DFT results

Formula	System	Functional	Remark	Result
amorphous multicomponent oxide with In, Ga and Zn cations in a mole ratio of 4:2:3	O atom (bonded to 1 In, 1 Ga and 1 Zn; 2.52 Å from the defect) at an O vacancy (charge 0; the missing O was bonded to 2 In, 1 Ga and 1 Zn; nearest metals In at 1.7 Å, Zn at 1.9 Å, In at 2.5 Å, Ga at 2.6 Å and Zn at 3.5 Å)	LAK on r²SCAN geometries	such values missed their lab check; a learned potential made the glass; it may ionize in a larger cell	¹⁷O quadrupole coupling constant (C_Q) 3.41 MHz
clean GaP(001)-2×4 with mixed dimers	reaction GaCl(g) → GaCl* (adsorption of a growth species), lateral cell size 2.36 nm²	r²SCAN+rVV10	a bond of the slab itself opens; its k-points omit Γ, so the gap may be too wide	highest occupied level of the slab (before adsorption, relative to vacuum) -4.89 eV; lowest unoccupied level of the slab (before adsorption, relative to vacuum) -3.42 eV; highest occupied level of the slab (with the molecule adsorbed, relative to vacuum) -5.27 eV; lowest unoccupied level of the slab (with the molecule adsorbed, relative to vacuum) -3.81 eV
parallel CdBr2 (top)/InSe (bottom) heterobilayer switched from AbbA BcA to AbbA CaB stacking by interlayer sliding	stacking sequence read from the bottom up, capital letters denote anions, lattice-matched by strain	r²SCAN+rVV10	not checked against measurements	unit cell length a 3.991 Å; biaxial strain ε applied to the InSe layer -0.35 %; biaxial strain ε applied to the CdBr2 layer 0.64 %; change in the potential step ΔV = V(vacuum above) − V(vacuum below) -3.5 mV; half the magnitude of the change in 2D out-of-plane polarization on switching 0.015 pC/m; interlayer binding energy (in AbbA BcA stacking) 12.92 meV/Å²
HNEtMe adsorbed on hydroxylated monoclinic ZrO2(-111), with 4.5 bridging OH per nm²	non-dissociative adsorption, θ = 0.75 nm⁻²	r²SCAN+rVV10	-	net charge of the adsorbed species by Bader partitioning 0.05 e; vacuum energy level shift on adsorption -0.42 eV
SiO2 on polar 4H-SiC surfaces	O atom (bonded to 1 H at 1.03 Å and 2 Si at 1.74 to 1.82 Å; 2.8 Å from the defect's centre; 1.0 Å into the amorphous SiO2 from the interface at the Si face (0001) of 4H-SiC) at interstitial H (charge +1; 3.8 Å into the amorphous SiO2 from the interface at the Si face (0001) of 4H-SiC) in a stack	r²SCAN ΔSCF on HSE06 geometries	atoms' shifts narrowly missed their lab check; one small model of the interface; a bond of the stack has broken	O 1s core-level shift relative to the same atom in the defect-free structure 2.55 eV
transition state of the gas-phase protolysis Ir(acac)(cod) + N2H4 → Ir(NH2NH)(cod) + Hacac	singlet path; Hacac: acetylacetone (enol), acac: acetylacetonate, cod: 1,5-cyclooctadiene	ωB97X-D3(BJ)	-	length of the developing hydrogen–oxygen bond 1.00 Å; Mayer bond order between the bond-forming H and O atoms 0.76
amorphous multicomponent oxide with In, Ga and Zn cations in a mole ratio of 3:1:1	In atom (neighbours O at 2.06, 2.10, 2.12, 2.17 and 2.30 Å; nearest metal In at 3.23 Å; 4.41 Å from the defect) at an O vacancy (charge +1; the missing O was bonded to 3 In and 1 Ga; nearest metals In at 1.9 Å, Ga at 2.0 Å, In at 2.7 Å, In at 2.7 Å and In at 3.6 Å)	r²SCAN	a learned potential made the glass; this form is never the stable one in HSE06	spin-up minus spin-down s-electron count in the atomic PAW sphere 0.004 electrons; p-electron spin moment of the atom within its PAW sphere 0.003 electrons; d-orbital spin population in the atom's PAW sphere 0.001 electrons
CHCCCCH(ads) → CHCCC(ads) + CH(ads) on Mo(110)	-	harmonic transition-state theory on optB88-vdW//rev-vdW-DF2	the same calculation in rev-vdW-DF2 missed its lab check on barriers	log₁₀ of the forward rate constant k_f (s⁻¹) at 200 °C 8.2; log₁₀ of the forward rate constant k_f (s⁻¹) at 300 °C 9.1; log₁₀ of the forward rate constant k_f (s⁻¹) at 400 °C 9.7; common logarithm of the rate constant of the back reaction in s⁻¹ per site, at 300 °C and unit coverages 1.7
unsupported 6-cation-layer slab model of the rutile (P42/mnm) TiO2 (100) surface	clean slab	r²SCAN+rVV10	not checked against measurements	ECN of cation layer 1 from each surface, averaged over the two sides 4.5; ECN of cation layer 2 from each surface, averaged over the two sides 5.7; ECN of cation layer 3 from each surface, averaged over the two sides 5.8
amorphous SiO2 with 4.1 OH/nm²	reaction MoOF4 → MoOF3* + F* at a full inhibitor layer of bis(dimethylamino)dimethylsilane (bound by SiMe2(NMe2)2 + H* → SiC4H12N* + C2H7N; 2.1 per nm²), slab cell with a surface area of 1.45 nm²	HSE06-D3(BJ)//r²SCAN+rVV10	not checked against measurements; a product has no bond to the surface, and might desorb; one patch of a glass that a learned potential made; the slab has a lower form	reaction energy from the separated reactants to the adsorbed products -0.76 eV
cation-deficient wurtzite Zn0.67Mg0.33O with 2.08% of cation sites vacant to compensate Zr on 2.08% of cation sites	zero stress, one Zn30Mg16ZrO48 special quasirandom structure (SQS)	r²SCAN+rVV10	not checked against measurements	electromechanical coupling factor kt² 24.4 %
SiCl4 + (CH3)3CNH2 → SiCl3NHC(CH3)3 + HCl TS (protolysis, gas phase)	reaction path with spin multiplicity 1	ωB97X-D3(BJ)	-	unsigned imaginary frequency ν_i 168 cm⁻¹; Hirshfeld group charge Q of the atoms originating from the first reactant -0.33 e